First-principles data

When Si–O bond cleavage in SiH3-OH by F⁻ in aqueous solution (3 extra explicit H2O, [etchant] = 1 M, associative pathway) is calculated with DLPNO-CCSD(T)/CBS//B3LYP-D4 plus ωB97M-V/SMD solvation (remark: this method missed its lab check; the change with temperature is unreliable; rough, as its top isn't a saddle), the decadic logarithm of the Eyring–Polanyi rate per bond in s⁻¹ at 80 °C with etchant at 1 mol dm⁻³ is -0.8.
We ran r2SCAN-D4//ωB97X-D3(BJ) on the dissociative (e, 2e) ionization of an isolated GeH2(CO) molecule into free CO and the loosely bound complex GeH2⁺ (remark: not checked against measurements) and found that its minimum energy thermochemically required for the reaction at 0 K is 9.95 eV.
We ran PBE0-D3(BJ) on gaseous SnH3(NCO) and found that its Sn-H bond length (central atom to ligand) is 1.700 angstrom, its Sn-N bond length (central atom to ligand) is 2.025 angstrom, its intrinsic atomic orbital charge on the central Sn is 0.91 e and its Bader charge of the central Sn atom is 1.66 e.
When the gas-phase dissociative electron attachment e⁻ + InMe2(NiPr2) → InMe2⁻ + NiPr2 is calculated with B2GP-PLYP-D3(BJ)//ωB97X-D3(BJ) (remark: not checked against measurements), the minimum energy thermochemically required for the reaction at 0 K is 1.50 eV.